Within GGA-PBEsol, CaCl2 (space group Pbcn) is found to have a polycrystalline shear modulus in the Voigt-Reuss-Hill approximation of 10.44 GPa, an isotropic Young's modulus in the Voigt–Reuss–Hill (VRH) scheme of 28.09 GPa, a total-energy difference E − E_Pnnm of -1.34 meV/atom, a VRH Poisson's ratio of 0.346 and a longitudinal sound velocity v$_l$ (polycrystalline) of 4.413 km/s.
Ru3CdSiGe (space group I4/mmm) was studied in PET-OMat-S (machine-learned potential), where its polycrystalline shear modulus in the Voigt-Reuss-Hill approximation equals 70.77 GPa, its isotropic Young's modulus in the Voigt–Reuss–Hill (VRH) scheme equals 187.4 GPa, its single-crystal elastic constant C11 equals 285.4 GPa, its single-crystal elastic constant C12 equals 161.7 GPa, its single-crystal elastic constant C13 equals 100.6 GPa and its single-crystal elastic constant C33 equals 302.1 GPa.
K$_2$NiCl$_4$ (space group P4/mmm, tetragonal) was studied in GGA-PBEsol, where its polycrystalline shear modulus in the Voigt-Reuss-Hill approximation equals 8.97 GPa, its isotropic Young's modulus in the Voigt–Reuss–Hill (VRH) scheme equals 22.41 GPa, its single-crystal elastic constant C11 equals 31.63 GPa, its single-crystal elastic constant C12 equals 4.10 GPa, its single-crystal elastic constant C13 equals 8.93 GPa and its single-crystal elastic constant C33 equals 26.44 GPa.
ZnHg₃SSeTe₂ (space group Cm) was studied in PET-OMAD-S (machine-learned potential), where its polycrystalline shear modulus in the Voigt-Reuss-Hill approximation equals 14.85 GPa, its isotropic Young's modulus in the Voigt–Reuss–Hill (VRH) scheme equals 40.41 GPa, its highest Gamma-point phonon wavenumber of the calculated cell equals 277.5 cm⁻¹, its mixing energy relative to Hg$_4$SSeTe$_2$ and Zn$_4$SSeTe$_2$ in the I-42m structure equals 2.379 meV/atom, its VRH Poisson's ratio equals 0.360 and its longitudinal sound velocity v$_l$ (polycrystalline) equals 3.026 km/s.
Ta$_4$AuSiC$_2$ (space group P-6m2, hexagonal) was studied in PET-MAD-S 1.6 (machine-learned potential), where its polycrystalline shear modulus in the Voigt-Reuss-Hill approximation equals 86.77 GPa, its isotropic Young's modulus in the Voigt–Reuss–Hill (VRH) scheme equals 228.7 GPa, its single-crystal elastic constant C11 equals 288.2 GPa, its single-crystal elastic constant C12 equals 125.8 GPa, its single-crystal elastic constant C13 equals 186.6 GPa and its single-crystal elastic constant C33 equals 354.1 GPa.
FeBi$_2$ (space group I4/mcm, tetragonal) was studied in HSE (remark: doubtful), where its polycrystalline shear modulus in the Voigt-Reuss-Hill approximation equals 16.60 GPa, its isotropic Young's modulus in the Voigt–Reuss–Hill (VRH) scheme equals 45.43 GPa, its single-crystal elastic constant C11 equals 79.81 GPa, its single-crystal elastic constant C12 equals 39.27 GPa, its single-crystal elastic constant C13 equals 46.46 GPa and its single-crystal elastic constant C33 equals 97.55 GPa.
Within PET-MAD-S 1.6 (machine-learned potential), Zn$_4$Se$_3$Te (space group Cm, monoclinic) is found to have a polycrystalline shear modulus in the Voigt-Reuss-Hill approximation of 27.28 GPa, an isotropic Young's modulus in the Voigt–Reuss–Hill (VRH) scheme of 70.42 GPa, a highest Gamma-point phonon wavenumber of the calculated cell of 212.5 cm⁻¹, a VRH Poisson's ratio of 0.291, a longitudinal sound velocity v$_l$ (polycrystalline) of 4.148 km/s and a v$_t$ (polycrystal) of 2.253 km/s.
Within PET-OMat-S (machine-learned potential), In$_3$GaPSb$_3$ (space group R3m, rhombohedral) is found to have a polycrystalline shear modulus in the Voigt-Reuss-Hill approximation of 21.28 GPa, an isotropic Young's modulus in the Voigt–Reuss–Hill (VRH) scheme of 54.42 GPa, a single-crystal elastic constant C11 of 72.55 GPa, a single-crystal elastic constant C12 of 26.51 GPa, a single-crystal elastic constant C13 of 21.87 GPa and a single-crystal elastic constant C33 of 83.56 GPa.